Simulation summary

In_Hf defect near the interface between amorphous HfO2 and the amorphous In2O3 beneath it, 0.4 Å into the amorphous HfO2 from interface 1, at a site bonded to 6 O | HISS (remark: one site in one model; involves a charge at which the stack's own anions bond to each other; not converged with the cell's size; the same calculation in HSE06 missed its lab check) | effective correlation energy U (negative for negative-U behavior), charge state 0: -1.02 eV
N-doped amorphous Ga-Zn-O (one N_O, Ga:Zn = 1:1), at an O site originally bonded to Ga at 1.85 Å, Ga at 1.89 Å, Zn at 2.12 Å, Zn at 2.25 Å | r2SCAN (remark: a learned potential made the glass; not checked against measurements, and a related check on crystals missed; a single hole may be bound too weakly; one site in one model; the holes would rather be in the valence band) | correlation energy U including structural relaxation: 0.94 eV